First-principles data

DFT (r2SCAN) predicts that B20 CoGe [P2<sub>1</sub>3, no. 198] has a density ρ of 9.05 g/cm^3, an energy above the convex hull of competing phases of 84 meV/atom, a cohesive energy (E<sub>coh</sub>) of 4.32 eV/atom and a N(E<sub>F</sub>) of 0.25 per eV per atom. When CoGe (Ni3Sn4 type, C2/m) is measured, the density is 8.24 g/cm³ (pycnometric).

r²SCAN+U+rVV10 gives O7 W2 Y2 [C2/m, no. 12] a density ρ of 8.05 g/cm^3 and an energy above the convex hull of competing phases of 44 meV/atom.

DFT (r2SCAN) predicts that Co1 O8 Sb1 Sr4 [Cmmm, no. 65] (non-spin-polarized) has a density ρ of 5.80 g/cm^3 and a cohesive energy (E<sub>coh</sub>) of 5.13 eV/atom.

DFT (r2SCAN) predicts that Fe15 Mn2 Sc2 [R-3m, no. 166] has a density ρ of 6.74 g/cm^3, an energy above the convex hull of competing phases of 86 meV/atom, a cohesive energy (E<sub>coh</sub>) of 4.41 eV/atom and a N(E<sub>F</sub>) of 0.69 per eV per atom.

DFT (r2SCAN) gives B2 Ba1 Se6 [Cmce, no. 64] a density ρ of 4.55 g/cm^3, an energy above the convex hull of competing phases of 4 meV/atom and a cohesive energy (E<sub>coh</sub>) of 3.98 eV/atom.

DFT (r2SCAN) gives NiCoS4 [P21/c] a density ρ of 4.63 g/cm^3, an energy above the convex hull of competing phases of 7 meV/atom, a cohesive energy (E<sub>coh</sub>) of 3.97 eV/atom and a N(E<sub>F</sub>) of 0.16 per eV per atom.

DFT (r2SCAN) predicts that As1 O2 Sc2 [I4/mmm, no. 139] has a density ρ of 4.31 g/cm^3, an energy above the convex hull of competing phases of 193 meV/atom, a cohesive energy (E<sub>coh</sub>) of 6.12 eV/atom and a N(E<sub>F</sub>) of 0.13 per eV per atom.

DFT (PBEsol) gives TaGe2 [P6222] a density ρ of 11.42 g/cm^3, an energy above the convex hull of competing phases of -73 meV/atom and a N(E<sub>F</sub>) of 0.41 per eV per atom. When TaGe2 (P6222) is measured, the density is 11.28 g/cm³ (CrSi2 type, pycnometric).

DFT (r2SCAN) gives Mg2 Sn6 Zn3 [Cmcm, no. 63] a density ρ of 5.99 g/cm^3, an energy above the convex hull of competing phases of 178 meV/atom, a cohesive energy (E<sub>coh</sub>) of 2.37 eV/atom and a N(E<sub>F</sub>) of 0.33 per eV per atom.

DFT (r2SCAN) gives F7 K1 Sc2 [Cmmm, no. 65] a density ρ of 3.11 g/cm^3, an energy above the convex hull of competing phases of -23 meV/atom and a cohesive energy (E<sub>coh</sub>) of 5.57 eV/atom.

r²SCAN+rVV10 gives Al1 N7 O2 Si5 Sr1 [P1, no. 1] a density ρ of 3.30 g/cm^3, an energy above the convex hull of competing phases of 30 meV/atom and a cohesive energy (E<sub>coh</sub>) of 6.11 eV/atom.

DFT (r2SCAN) predicts that Ni1 Ti2 [I4/mmm, no. 139] has a density ρ of 5.92 g/cm^3, an energy above the convex hull of competing phases of -10 meV/atom, a cohesive energy (E<sub>coh</sub>) of 4.95 eV/atom and a N(E<sub>F</sub>) of 0.67 per eV per atom.

DFT (r2SCAN) gives C15 LaRu<sub>2</sub> (non-spin-polarized) a density ρ of 10.02 g/cm^3, a cohesive energy (E<sub>coh</sub>) of 5.61 eV/atom and a N(E<sub>F</sub>) of 1.106 per eV per atom.

DFT (r2SCAN) predicts that Hf3WN4 [Pm-3m] has a density ρ of 14.34 g/cm^3, an energy above the convex hull of competing phases of 277 meV/atom, a cohesive energy (E<sub>coh</sub>) of 7.14 eV/atom and a N(E<sub>F</sub>) of 0.45 per eV per atom.

r²SCAN+rVV10 predicts that Ba1 Se3 Si1 [C2/m, no. 12] has a density ρ of 4.72 g/cm^3, an energy above the convex hull of competing phases of 22 meV/atom and a cohesive energy (E<sub>coh</sub>) of 4.36 eV/atom.

DFT (r2SCAN) predicts that CeO [Fm-3m] (no spin) has a density ρ of 8.46 g/cm^3, a cohesive energy (E<sub>coh</sub>) of 6.47 eV/atom and a N(E<sub>F</sub>) of 0.935 per eV per atom. When CeO (Fm-3m) is measured, the density is 7.9 g/cm³.

rev-vdW-DF2 gives Bi2 S2 Se1 [R-3m, no. 166] a density ρ of 6.85 g/cm^3 and an energy above the convex hull of competing phases of 35 meV/atom.

DFT (r2SCAN) gives CsMgH3 [R-3m] a density ρ of 3.20 g/cm^3, an energy above the convex hull of competing phases of -1 meV/atom and a cohesive energy (E<sub>coh</sub>) of 2.21 eV/atom.

DFT (r2SCAN) predicts that TiNiPt6 [P4/mmm] has a density ρ of 18.04 g/cm^3, an energy above the convex hull of competing phases of -9 meV/atom, a cohesive energy (E<sub>coh</sub>) of 5.97 eV/atom and a N(E<sub>F</sub>) of 0.84 per eV per atom.

DFT (r2SCAN) gives Be1 Fe2 Si1 [I4/mmm, no. 139] a density ρ of 6.24 g/cm^3, an energy above the convex hull of competing phases of 72 meV/atom, a cohesive energy (E<sub>coh</sub>) of 4.62 eV/atom and a N(E<sub>F</sub>) of 0.55 per eV per atom.

DFT (r2SCAN) predicts that Ag1 F4 Li2 [C2/c, no. 15] has a density ρ of 4.30 g/cm^3, an energy above the convex hull of competing phases of 33 meV/atom and a cohesive energy (E<sub>coh</sub>) of 3.70 eV/atom.

r²SCAN+rVV10 predicts that Cd1 Mn1 Te3 Zn1 [Imm2, no. 44] has a density ρ of 5.48 g/cm^3, an energy above the convex hull of competing phases of 18 meV/atom and a cohesive energy (E<sub>coh</sub>) of 2.85 eV/atom.

DFT (r2SCAN) gives spinel CdGa2O4 [Fd-3m] a density ρ of 6.57 g/cm^3, an energy above the convex hull of competing phases of -12 meV/atom and a cohesive energy (E<sub>coh</sub>) of 4.45 eV/atom. When CdGa2O4 (Fd-3m) is measured, the density is 6.62 g/cm³ (spinel, X-ray density).

r²SCAN+rVV10 gives As4 Si3 [P-43m, no. 215] a density ρ of 4.27 g/cm^3, an energy above the convex hull of competing phases of 53 meV/atom and a cohesive energy (E<sub>coh</sub>) of 3.87 eV/atom.